DFT results

CuTa2Sb3 [P-4m2] / r2SCAN meta-GGA / volume 19.7 Å³ per atom
NbPt2Pd6 [C2/m] / GGA-PBEsol / volume 14.8 Å³ per atom
InGa3Se3S [Pm] / r2SCAN+D3(BJ) / volume 25.0 Å³ per atom
MgPbS2 [R-3m] / PET-OMat-S (machine-learned potential) / volume 22.3 Å³ per atom